Computed values

Crystal, Symmetry, Case, Theory, Quadrupole splitting (Ir) [mm/s], Field gradient Vzz (Ir) [×10²¹ V/m²], Field gradient's asymmetry (Ir)
Fe2Rh9Ir, P4/mmm, 193Ir Mössbauer spectroscopy, r2SCAN, -0.44, -2.85, 0.00